{"compound": "PtS", "space_group": "P42/m", "system": "-4.5% uniaxial strain along [110], other dimensions held", "method": "GFN1-xTB (tight binding)", "remark": "without LO-TO splitting", "maximum zone-center phonon frequency (no LO-TO splitting) [cm^-1]": 407}
{"compound": "CaAuP", "space_group": "P63/mmc, No. 194", "method": "mBEEF", "calculated VBM–CBM gap [eV]": 0.00}
{"compound": "MgZn3S2Te2", "space_group": "R3m, No. 160", "method": "DFT (PBEsol)", "average volume per atom [Å3/atom]": 24.3}
{"compound": "In5Al2P4As3", "space_group": "R3m, No. 160", "system": "+0.8% biaxial strain in the (0001) plane", "method": "PET-OMAD-S+D3(BJ) (machine-learned potential)", "wavenumber of the lowest-lying optical phonon at the Brillouin zone centre (negative if imaginary) [cm^-1]": 27.57}
{"compound": "Ge3Si", "space_group": "P-4m2", "method": "DFT (LDA)", "remark": "doubtful: the gap is so narrow that the bands may be inverted", "average electron effective mass [m_0]": 0.10}
{"compound": "Ga3AlP3Sb", "space_group": "Amm2", "method": "PET-OMAD-S (machine-learned potential)", "bulk modulus [GPa]": 69}
{"compound": "K3H2Br", "space_group": "P-3m1", "method": "DFT (LDA)", "remark": "doubtful", "hole effective mass (harmonic mean over directions) [m_0]": 2.198}
{"compound": "PbMg4SeTe4", "space_group": "I4/mmm, No. 139", "method": "DFT (r2SCAN)", "wavenumber of the lowest-lying optical phonon at the Brillouin zone centre (negative if imaginary) [cm^-1]": 33.42}
{"compound": "La2Ge2S", "space_group": "R-3m, No. 166", "method": "GAM", "average volume per atom [Å3/atom]": 25.6}
{"compound": "Cs5H3F2", "space_group": "C2/m", "system": "-2.4% biaxial strain in the (001) plane", "method": "PET-MAD-S 1.6 (machine-learned potential)", "E(ε) − E(0) [meV per atom]": 3.027, "mean biaxial stress (tension positive) [GPa]": -0.690}
{"compound": "In4Al2AsPSb4", "space_group": "C2, No. 5", "system": "at 1 GPa", "method": "hybrid DFT (HSE06)", "calculated VBM–CBM gap [eV]": 0.76}
{"compound": "PdZn5", "space_group": "P-62m, No. 189", "method": "DFT (r2SCAN)", "unit cell dimension a [Å]": 4.737, "lattice constant c [Å]": 4.298, "ρ [g/cm^3]": 8.616, "⟨d_NN⟩ [Å]": 2.666}